Relaxed structures from a DFT study of these cases:
- an In dangling bond (backed by two P and one O) with Si in place of the In near the interface of Al2O3 on In-terminated InP(001)
- an In dangling bond (backed by two P and one O) near the interface of Al2O3 on In-terminated InP(001)

They can include metastable forms and reference structures, such as a clean host or a free molecule. Learned potentials proposed many of the starting structures, and made any amorphous part.

A periodic cell (Al58HIn55O98P48Si, charge -4), relaxed in r2SCAN:
261
Lattice="11.8136 0 0 0 11.8136 0 0.3338 0.4991 31.6408" pbc="T T T"
In 6.449 5.712 0.021
In 0.596 0.25 0.052
In 11.46 6.405 0.087
In 5.404 0.782 0.174
Si 3.518 2.856 0.214
In 8.986 3.066 0.202
O 8.017 11.017 0.197
In 8.902 9.352 0.921
In 3.005 9.174 1.058
P 4.665 4.457 1.546
P 7.468 1.653 1.646
P 1.924 1.84 1.672
P 10.379 4.675 1.678
P 1.437 7.402 1.772
P 7.363 7.48 1.774
P 10.79 10.801 1.837
P 4.72 10.702 1.932
In 0.208 3.212 3.049
In 9.055 0.3 3.121
In 3.143 5.958 3.056
In 6.179 3.211 3.185
In 8.939 6.101 3.23
In 3.119 0.292 3.324
In 6.013 9.021 3.313
In 0.169 9.105 3.27
P 10.528 1.778 4.638
P 1.651 4.616 4.647
P 7.594 10.564 4.635
P 4.654 1.775 4.715
P 4.482 7.514 4.676
P 10.455 7.606 4.675
P 7.537 4.659 4.783
P 1.661 10.559 4.762
In 6.095 0.216 6.121
In 0.126 0.252 6.136
In 0.169 6.13 6.099
In 3.111 3.171 6.17
In 9.064 3.185 6.181
In 6.014 6.13 6.187
In 3.102 9.05 6.197
In 9.004 9.096 6.161
P 1.613 1.707 7.643
P 7.547 1.697 7.63
P 10.517 4.69 7.637
P 7.505 7.632 7.639
P 4.6 10.564 7.62
P 10.471 10.58 7.637
P 4.547 4.657 7.674
P 1.592 7.597 7.651
In 3.093 0.212 9.099
In 8.992 0.226 9.131
In 0.139 3.189 9.123
In 6.054 3.17 9.108
In 3.066 6.13 9.137
In 9.003 6.151 9.097
In 0.112 9.087 9.116
In 6.033 9.098 9.135
P 4.551 1.71 10.585
P 10.456 1.725 10.588
P 1.577 4.683 10.621
P 7.526 4.672 10.565
P 4.548 7.608 10.593
P 10.456 7.616 10.615
P 1.582 10.576 10.575
P 7.505 10.57 10.614
In 3.011 9.051 12.04
In 11.904 0.224 12.083
In 6.038 0.26 12.087
In 3.06 3.191 12.068
In 8.988 3.212 12.068
In 6.045 6.135 12.072
In 11.911 6.139 12.139
In 8.963 9.08 12.103
P 4.503 10.541 13.447
P 1.534 1.764 13.532
P 4.541 4.668 13.533
P 7.502 1.777 13.55
P 10.438 4.645 13.617
P 1.55 7.647 13.616
P 7.521 7.576 13.593
P 10.399 10.582 13.567
In 3.054 0.242 14.891
In 3.027 6.089 15.028
In 6.033 9.168 14.955
In 8.941 0.276 15.058
In 5.954 3.179 15.055
In 11.751 9.032 15.108
In 11.898 3.179 15.154
In 8.979 6.097 15.156
P 4.632 1.492 16.432
P 4.617 7.581 16.428
P 1.437 10.719 16.364
P 7.276 10.79 16.467
P 10.439 1.641 16.644
P 7.452 4.575 16.624
P 1.576 4.701 16.59
P 10.478 7.471 16.753
In 2.936 9.06 17.488
In 8.8 9.158 17.546
In 3.025 2.926 17.641
In 6.321 6.423 17.959
In 0.335 0.387 18.202
In 8.888 3.005 18.171
In 0.309 6.103 18.444
O 1.46 7.873 18.396
In 6.028 0.4 18.474
O 7.282 8.104 18.608
O 1.489 2.015 18.799
O 7.822 1.449 19.172
O 4.406 3.27 19.174
H 9.693 4.134 19.228
O 2.574 10.12 19.336
O 8.552 10.235 19.407
O 3.384 5.969 19.687
O 4.244 0.631 19.807
Al 1.24 8.923 19.771
Al 7.065 9.268 19.939
O 5.512 10.106 19.904
O 0.702 4.585 19.972
Al 4.582 4.783 20.001
O 6.066 5.779 19.979
O 11.347 9.31 20.015
O 11.492 11.764 20.134
Al 1.083 2.899 20.258
Al 10.045 10.642 20.347
Al 3.902 10.784 20.339
O 11.699 6.952 20.721
Al 4.32 2.186 20.761
Al 7.926 1.408 20.971
O 11.357 2.451 21.01
O 6.2 2.143 21.138
Al 3.051 6.784 21.149
O 2.223 8.3 21.131
O 2.555 2.893 21.255
O 9.481 0.439 21.373
Al 0.408 5.486 21.439
O 7.128 8.192 21.404
Al 6.153 6.685 21.546
Al 10.902 8.33 21.548
O 4.71 3.991 21.602
O 8.479 3.057 21.713
O 9.515 9.557 21.664
Al 11.31 0.786 21.831
O 3.111 10.625 22.023
Al 10.208 3.249 22.137
Al 6.631 3.65 22.139
O 7.249 11.923 22.144
O 2.085 5.635 22.168
O 4.496 6.89 22.159
O 4.22 1.155 22.381
O 10.867 4.875 22.435
O 1.181 0.882 22.566
Al 3.017 4.046 22.604
O 6.852 5.415 22.578
O 9.791 7.377 22.675
Al 8.401 8.555 22.714
O 0.281 9.05 22.712
Al 2.097 9.233 22.654
Al 5.899 1.036 22.822
Al 8.888 11.482 23.028
Al 2.796 12.116 23.014
O 10.782 11.448 23.266
O 10.902 2.263 23.439
O 6.432 2.647 23.584
Al 10.165 6.005 23.685
O 1.535 3.703 23.753
O 2.824 8.087 23.817
O 4.085 4.712 23.895
O 8.457 9.962 23.897
Al 0.964 2.019 23.969
Al 3.741 6.534 23.984
Al 11.702 10.195 24.032
O 7.537 7.686 24.055
O 8.728 1.089 24.161
Al 7.134 6.001 24.276
O 1.716 10.31 24.281
O 8.835 5.183 24.463
O 6.064 0.405 24.599
O 2.712 1.217 24.56
O 11.629 6.328 24.646
Al 7.234 1.715 24.826
Al 1.101 5.074 24.875
O 5.235 6.822 24.878
Al 10.19 1.61 25.099
Al 2.327 8.947 25.291
Al 8.094 8.926 25.329
O 11.98 1.419 25.419
Al 4.949 4.541 25.425
O 6.687 4.748 25.445
O 2.531 5.932 25.386
O 10.902 9.528 25.446
O 6.262 9.547 25.586
O 9.367 7.56 25.831
O 10.1 3.301 25.937
Al 8.413 4.131 25.93
Al 11.29 7.718 25.973
Al 3.619 1.384 26.08
Al 5.321 8.147 26.078
Al 6.001 11.222 26.081
O 4.551 2.941 26.158
O 7.731 2.492 26.261
O 0.98 4.212 26.422
O 1.166 8.302 26.418
O 3.648 8.711 26.407
O 9.641 0.456 26.501
O 4.484 11.8 26.757
O 8.478 9.745 26.901
Al 10.172 10.524 26.893
Al 0.686 0.95 26.999
O 4.418 5.313 27.032
Al 11.324 3.546 27.182
Al 2.518 5.071 27.157
O 12.037 11.139 27.203
O 2.318 1.43 27.311
O 11.06 6.534 27.326
Al 9.303 6.645 27.343
O 6.453 7.457 27.284
O 6.85 12.088 27.415
O 8.557 5.064 27.467
Al 8.338 1.285 27.636
Al 2.492 8.04 27.8
Al 4.737 3.64 27.929
O 11.445 1.948 28.015
O 1.827 6.383 28.122
O 2.987 3.77 28.345
Al 5.463 6.331 28.312
Al 7.562 8.941 28.292
O 10.664 9.551 28.428
O 4.056 7.518 28.598
O 5.943 9.717 28.592
Al 5.316 12.139 28.562
O 4.805 2.071 28.678
O 11.418 4.367 28.711
O 6.071 4.638 28.695
O 8.741 7.548 28.699
O 8.399 2.683 28.77
Al 12.044 6.052 28.834
Al 0.346 10.366 28.762
Al 2.966 1.95 28.944
Al 7.812 4.277 28.941
O 1.926 9.513 28.88
O 9.156 12.175 29.084
O 3.59 11.954 29.36
Al 10.646 1.211 29.453
Al 5.091 8.565 29.582
O 11.421 7.389 29.732
Al 9.911 8.502 29.695
O 8.337 9.647 29.795
O 11.808 11.72 29.895
O 6.059 7.119 29.964
Al 2.944 10.497 30
O 1.622 2.229 30.103
Al 0.457 3.591 30.111
O 6.363 12.077 30.061
Al 7.989 11.338 30.165
O 8.119 4.856 30.629
O 0.81 5.223 30.63
O 10.879 2.505 30.737
O 4.105 9.381 30.724
O 10.24 8.476 31.46
O 2.099 10.865 31.485

A periodic cell (Al58HIn55O98P48Si, charge -3, net moment 1 μB), relaxed in r2SCAN:
261
Lattice="11.8136 0 0 0 11.8136 0 0.3338 0.4991 31.6408" pbc="T T T"
In 0.593 0.235 0.034
In 6.455 5.663 0.002
In 11.48 6.293 0.104
In 9.043 3.096 0.194
O 7.741 10.92 0.186
In 5.814 0.375 0.375
Si 3.738 2.504 0.535
In 8.844 9.303 0.857
In 2.962 9.12 1.025
P 4.594 4.444 1.503
P 7.533 1.748 1.723
P 1.864 1.806 1.714
P 10.317 4.686 1.748
P 1.391 7.388 1.777
P 7.324 7.446 1.759
P 10.706 10.791 1.772
P 4.632 10.615 2.031
In 0.16 3.239 3.078
In 3.075 5.949 3.077
In 9.061 0.285 3.174
In 6.09 3.225 3.209
In 0.092 9.103 3.235
In 8.875 6.099 3.275
In 3.06 0.278 3.38
In 6.01 8.962 3.354
P 7.568 10.55 4.643
P 4.615 1.758 4.734
P 10.51 1.775 4.665
P 1.615 4.607 4.677
P 4.443 7.485 4.688
P 10.412 7.607 4.68
P 7.464 4.652 4.803
P 1.584 10.534 4.758
In 6.067 0.197 6.142
In 0.121 6.13 6.117
In 0.091 0.241 6.17
In 3.077 3.162 6.199
In 9.011 3.175 6.191
In 5.964 6.121 6.23
In 3.055 9.04 6.194
In 8.974 9.089 6.184
P 7.511 1.685 7.643
P 10.47 4.681 7.64
P 4.555 10.55 7.617
P 1.583 1.695 7.659
P 4.507 4.643 7.701
P 1.557 7.59 7.657
P 7.47 7.626 7.651
P 10.436 10.571 7.657
In 3.065 0.202 9.115
In 0.101 3.184 9.131
In 6.025 3.162 9.131
In 8.969 6.145 9.111
In 5.995 9.092 9.142
In 11.898 9.081 9.134
In 8.962 0.221 9.15
In 3.028 6.128 9.154
P 4.523 1.7 10.596
P 10.431 1.716 10.601
P 1.541 4.675 10.627
P 7.497 4.668 10.58
P 4.52 7.599 10.603
P 10.427 7.607 10.622
P 1.554 10.569 10.589
P 7.472 10.562 10.617
In 2.988 9.046 12.048
In 11.88 0.217 12.101
In 6.016 0.255 12.095
In 3.033 3.188 12.07
In 8.966 3.208 12.075
In 6.018 6.131 12.089
In 11.885 6.135 12.146
In 8.937 9.075 12.104
P 1.518 1.76 13.54
P 4.516 4.656 13.54
P 4.485 10.534 13.451
P 7.483 1.77 13.553
P 10.418 4.639 13.621
P 1.53 7.64 13.619
P 7.503 7.574 13.601
P 10.372 10.569 13.577
In 3.041 0.237 14.892
In 3.014 6.091 15.028
In 6.013 9.165 14.957
In 8.927 0.279 15.06
In 5.941 3.173 15.056
In 11.739 9.025 15.11
In 11.88 3.176 15.155
In 8.963 6.089 15.158
P 4.626 1.481 16.435
P 4.608 7.577 16.428
P 1.422 10.718 16.358
P 7.266 10.786 16.466
P 10.425 1.639 16.645
P 7.435 4.57 16.625
P 1.57 4.694 16.585
P 10.471 7.46 16.751
In 2.935 9.07 17.472
In 8.801 9.155 17.536
In 3.027 2.927 17.638
In 6.319 6.428 17.953
In 0.335 0.396 18.187
In 8.868 3.001 18.159
In 0.328 6.111 18.427
O 1.464 7.881 18.385
In 6.023 0.386 18.461
O 7.28 8.109 18.601
O 1.492 2.017 18.797
O 7.798 1.438 19.16
O 4.409 3.281 19.168
H 9.667 4.106 19.242
O 2.583 10.127 19.322
O 8.559 10.241 19.393
O 3.39 5.98 19.677
O 4.253 0.646 19.793
Al 1.245 8.931 19.758
Al 7.072 9.281 19.922
O 5.531 10.147 19.873
O 0.703 4.594 19.956
Al 4.588 4.794 19.992
O 6.072 5.789 19.976
O 11.352 9.32 20
O 11.502 11.767 20.122
Al 1.089 2.91 20.249
Al 10.05 10.65 20.33
Al 3.906 10.8 20.322
O 11.712 6.968 20.712
Al 4.325 2.2 20.75
Al 7.926 1.418 20.959
O 11.368 2.458 21.011
O 6.203 2.157 21.134
Al 3.059 6.795 21.139
O 2.233 8.311 21.117
O 2.559 2.908 21.249
O 9.486 0.455 21.354
Al 0.419 5.499 21.422
O 7.128 8.213 21.393
Al 6.162 6.699 21.537
Al 10.91 8.345 21.534
O 4.717 4.005 21.596
O 8.483 3.065 21.705
O 9.524 9.574 21.655
Al 11.324 0.786 21.797
O 3.12 10.641 22.007
Al 10.213 3.256 22.129
Al 6.639 3.666 22.127
O 7.258 11.944 22.144
O 2.093 5.646 22.159
O 4.504 6.905 22.152
O 4.225 1.169 22.372
O 10.873 4.886 22.409
O 1.185 0.897 22.559
Al 3.027 4.059 22.596
O 6.867 5.43 22.569
Al 2.11 9.247 22.634
O 9.793 7.393 22.659
Al 8.405 8.576 22.699
O 0.292 9.069 22.698
Al 5.904 1.058 22.81
Al 8.9 11.506 23.015
Al 2.801 12.129 23.005
O 10.793 11.474 23.242
O 10.909 2.309 23.458
O 6.441 2.668 23.577
Al 10.18 6.013 23.65
O 1.548 3.72 23.757
O 2.833 8.102 23.804
O 4.094 4.73 23.887
O 8.465 9.986 23.884
Al 0.961 2.038 23.956
Al 3.754 6.551 23.967
O 7.532 7.71 24.041
Al 11.722 10.23 24.003
O 8.749 1.104 24.166
Al 7.159 6.017 24.26
O 1.734 10.335 24.264
O 2.721 1.235 24.55
O 8.861 5.2 24.459
O 6.075 0.427 24.592
O 11.649 6.357 24.602
Al 7.249 1.734 24.81
Al 1.114 5.095 24.867
O 5.239 6.833 24.879
Al 10.209 1.64 25.104
Al 2.339 8.969 25.27
Al 8.096 8.96 25.31
O 11.994 1.423 25.413
Al 4.969 4.569 25.41
O 6.71 4.767 25.436
O 2.546 5.948 25.387
O 10.925 9.561 25.421
O 6.278 9.571 25.596
O 9.37 7.603 25.782
Al 8.438 4.138 25.916
Al 11.295 7.759 25.893
O 10.129 3.323 25.974
Al 3.625 1.412 26.063
Al 5.34 8.161 26.071
Al 6.013 11.251 26.072
O 4.559 2.969 26.151
O 7.749 2.503 26.251
O 0.983 4.26 26.435
O 1.176 8.314 26.395
O 3.664 8.745 26.39
O 9.664 0.47 26.511
O 4.501 11.836 26.754
O 8.511 9.754 26.9
Al 10.204 10.53 26.887
Al 0.696 0.972 26.995
O 4.441 5.333 27.028
Al 2.546 5.091 27.148
Al 11.351 3.58 27.231
O 11.037 6.536 27.216
O 12.042 11.16 27.209
O 2.328 1.463 27.302
Al 9.274 6.667 27.272
O 6.496 7.459 27.26
O 6.866 12.105 27.415
O 8.582 5.072 27.452
Al 8.364 1.292 27.617
Al 2.531 8.076 27.776
Al 4.752 3.661 27.914
O 11.47 1.978 28.028
O 1.853 6.42 28.112
Al 5.5 6.335 28.291
Al 7.606 8.919 28.279
O 3.007 3.805 28.36
O 10.726 9.501 28.418
Al 5.311 12.194 28.543
Al 12.017 6.128 28.616
O 4.094 7.539 28.567
O 6.016 9.694 28.622
O 4.81 2.106 28.682
O 8.495 2.693 28.746
O 6.108 4.636 28.67
O 8.777 7.533 28.672
O 11.575 4.42 28.779
Al 0.369 10.381 28.761
Al 2.982 1.961 28.937
Al 7.846 4.269 28.921
O 1.95 9.523 28.867
O 9.163 12.166 29.099
O 3.601 11.963 29.327
Al 10.645 1.236 29.442
Al 5.125 8.557 29.584
O 11.408 7.245 29.745
Al 9.961 8.456 29.686
O 8.407 9.616 29.793
O 11.807 11.735 29.881
O 6.073 7.095 29.954
Al 2.976 10.509 29.982
O 6.365 12.081 30.015
O 1.686 2.225 30.139
Al 7.963 11.287 30.081
Al 0.534 3.597 30.21
O 8.145 4.837 30.612
O 10.904 2.497 30.741
O 4.132 9.388 30.715
O 0.914 5.011 31.082
O 10.301 8.475 31.44
O 2.109 10.862 31.459

A periodic cell (Al58HIn55O98P48Si, charge -2), relaxed in r2SCAN:
261
Lattice="11.8136 0 0 0 11.8136 0 0.3338 0.4991 31.6408" pbc="T T T"
In 0.597 0.244 0.047
In 6.444 5.712 0.019
In 11.452 6.404 0.087
In 5.404 0.771 0.178
Si 3.514 2.851 0.232
In 8.981 3.061 0.205
O 8.024 11.014 0.199
In 8.899 9.344 0.923
In 3.005 9.163 1.051
P 4.664 4.45 1.565
P 7.468 1.641 1.659
P 1.922 1.829 1.687
P 10.379 4.668 1.689
P 1.435 7.395 1.783
P 7.362 7.472 1.791
P 4.719 10.69 1.942
P 10.79 10.787 1.851
In 9.055 0.287 3.13
In 0.206 3.205 3.057
In 3.136 5.951 3.068
In 6.181 3.2 3.197
In 8.94 6.091 3.239
In 3.121 0.28 3.334
In 6.011 9.013 3.325
In 0.17 9.092 3.283
P 4.656 1.761 4.744
P 10.528 1.767 4.66
P 1.646 4.607 4.676
P 4.482 7.504 4.702
P 10.458 7.59 4.706
P 7.589 10.557 4.667
P 7.54 4.647 4.804
P 1.663 10.548 4.785
In 0.126 0.24 6.145
In 0.168 6.117 6.13
In 6.095 0.207 6.152
In 3.111 3.161 6.184
In 9.064 3.172 6.194
In 6.016 6.118 6.196
In 3.103 9.04 6.212
In 9.005 9.085 6.176
P 1.613 1.693 7.673
P 7.554 1.691 7.677
P 4.551 4.647 7.702
P 10.512 4.667 7.684
P 1.6 7.588 7.691
P 7.507 7.617 7.67
P 4.596 10.549 7.666
P 10.475 10.57 7.668
In 3.09 0.205 9.123
In 6.052 3.165 9.13
In 8.999 6.139 9.12
In 0.115 9.079 9.134
In 9.002 0.211 9.154
In 0.145 3.167 9.151
In 3.075 6.117 9.156
In 6.041 9.081 9.157
P 4.551 1.703 10.622
P 7.517 4.669 10.62
P 4.562 7.585 10.643
P 10.462 7.601 10.646
P 1.577 10.568 10.626
P 7.514 10.555 10.65
P 10.474 1.693 10.65
P 1.582 4.672 10.653
In 6.045 0.249 12.094
In 11.922 0.207 12.148
In 3.061 3.184 12.081
In 8.995 3.2 12.085
In 6.05 6.125 12.13
In 11.916 6.125 12.15
In 3.025 9.044 12.055
In 8.971 9.06 12.114
P 4.515 10.532 13.474
P 1.555 1.77 13.594
P 7.511 1.761 13.572
P 4.536 4.643 13.588
P 10.444 4.637 13.645
P 1.564 7.632 13.634
P 7.544 7.572 13.649
P 10.401 10.54 13.624
In 3.075 12.041 14.909
In 3.042 6.101 15.049
In 6.031 9.154 14.969
In 8.953 0.28 15.069
In 5.985 3.162 15.08
In 11.806 9.016 15.133
In 11.879 3.174 15.182
In 8.991 6.066 15.184
P 1.443 10.737 16.382
P 4.659 1.465 16.462
P 4.635 7.58 16.453
P 7.308 10.758 16.473
P 1.591 4.694 16.601
P 10.427 1.634 16.673
P 7.458 4.566 16.655
P 10.519 7.443 16.761
In 2.99 9.109 17.471
In 8.837 9.112 17.566
In 3.041 2.909 17.666
In 6.336 6.418 17.981
In 0.328 0.399 18.214
In 8.851 2.964 18.191
O 1.486 7.957 18.367
In 6.032 0.334 18.475
In 0.506 6.149 18.489
O 7.305 8.101 18.616
O 1.488 2.018 18.791
O 7.758 1.391 19.159
O 4.411 3.309 19.166
H 9.607 4.048 19.306
O 2.647 10.15 19.32
O 8.588 10.248 19.369
O 3.297 5.971 19.681
O 4.282 0.669 19.761
Al 1.277 9.003 19.755
O 5.598 10.235 19.809
O 0.648 4.577 19.927
Al 7.113 9.288 19.935
Al 4.533 4.815 20.013
O 6.007 5.823 19.975
O 11.378 9.334 19.991
O 11.497 11.785 20.133
Al 1.067 2.896 20.252
Al 3.941 10.837 20.343
Al 10.059 10.659 20.352
O 11.675 6.926 20.63
Al 4.33 2.217 20.761
Al 7.898 1.405 20.978
O 11.342 2.462 20.998
O 6.192 2.168 21.126
O 2.206 8.317 21.107
O 2.543 2.91 21.233
Al 3.009 6.789 21.163
O 9.462 0.435 21.355
Al 0.364 5.475 21.419
O 7.095 8.221 21.393
Al 10.907 8.318 21.506
O 4.684 4.002 21.598
Al 6.129 6.705 21.557
O 9.506 9.52 21.604
O 8.465 3.05 21.704
Al 11.297 0.811 21.858
O 3.13 10.624 21.999
Al 10.189 3.249 22.139
Al 6.623 3.658 22.147
O 2.033 5.629 22.143
O 4.465 6.888 22.142
O 7.224 11.925 22.134
O 4.211 1.141 22.348
O 10.843 4.876 22.425
O 1.184 0.886 22.557
Al 2.99 4.055 22.607
O 6.834 5.424 22.564
O 9.802 7.366 22.639
Al 2.092 9.238 22.645
Al 8.411 8.548 22.696
O 0.275 9.039 22.682
Al 5.881 1.033 22.841
Al 8.872 11.496 23.033
Al 2.789 12.104 23.017
O 10.769 11.429 23.23
O 10.895 2.233 23.411
O 6.414 2.644 23.582
O 1.523 3.702 23.748
Al 10.148 6.014 23.692
O 2.813 8.086 23.8
O 4.07 4.717 23.892
O 8.466 9.958 23.866
Al 0.974 2.012 23.975
Al 3.732 6.539 24.015
O 7.549 7.684 24.029
Al 11.689 10.183 24.009
O 8.717 1.099 24.153
O 1.715 10.315 24.241
Al 7.11 6.011 24.277
O 8.816 5.18 24.447
O 6.056 0.402 24.597
O 2.716 1.216 24.552
O 11.623 6.329 24.635
Al 7.221 1.718 24.836
Al 1.091 5.078 24.879
O 5.249 6.844 24.855
Al 10.18 1.615 25.108
Al 8.098 8.927 25.314
Al 2.325 8.955 25.278
O 11.973 1.412 25.409
Al 4.942 4.505 25.419
O 6.674 4.74 25.43
O 2.521 5.944 25.378
O 10.9 9.529 25.429
O 6.272 9.548 25.568
O 9.368 7.554 25.81
O 10.104 3.311 25.919
Al 8.409 4.136 25.923
Al 11.291 7.721 25.97
Al 3.613 1.368 26.088
Al 5.326 8.156 26.077
Al 5.999 11.214 26.086
O 4.553 2.917 26.154
O 7.734 2.497 26.259
O 0.98 4.21 26.419
O 1.166 8.31 26.402
O 3.649 8.716 26.385
O 9.634 0.458 26.491
O 4.478 11.784 26.755
O 8.481 9.744 26.885
Al 10.172 10.527 26.891
Al 0.675 0.952 26.999
O 4.414 5.301 27.011
Al 11.317 3.554 27.182
Al 2.516 5.069 27.162
O 12.029 11.139 27.195
O 2.31 1.426 27.309
O 11.059 6.538 27.32
Al 9.302 6.647 27.334
O 6.46 7.451 27.268
O 6.845 12.094 27.409
O 8.555 5.066 27.458
Al 8.335 1.285 27.64
Al 2.492 8.044 27.791
Al 4.737 3.634 27.929
O 11.434 1.953 28.009
O 1.826 6.388 28.114
O 2.987 3.767 28.344
Al 5.467 6.328 28.299
Al 7.567 8.943 28.285
O 10.661 9.551 28.422
O 4.063 7.519 28.573
O 5.943 9.714 28.574
Al 5.313 12.133 28.567
O 4.801 2.065 28.677
O 11.419 4.374 28.71
O 6.071 4.635 28.683
O 8.742 7.55 28.689
O 8.407 2.686 28.766
Al 12.044 6.06 28.834
Al 0.344 10.366 28.757
Al 2.962 1.945 28.945
Al 7.812 4.278 28.939
O 1.925 9.514 28.869
O 9.154 12.173 29.08
O 3.586 11.952 29.36
Al 10.641 1.216 29.453
Al 5.091 8.563 29.571
O 11.429 7.401 29.73
Al 9.91 8.5 29.692
O 8.336 9.646 29.791
O 11.807 11.723 29.89
O 6.056 7.114 29.956
Al 2.941 10.493 29.997
O 1.621 2.232 30.108
Al 0.454 3.596 30.114
O 6.363 12.07 30.062
Al 7.992 11.336 30.166
O 8.111 4.851 30.632
O 0.805 5.227 30.633
O 10.877 2.507 30.738
O 4.104 9.374 30.716
O 10.222 8.457 31.462
O 2.095 10.856 31.484
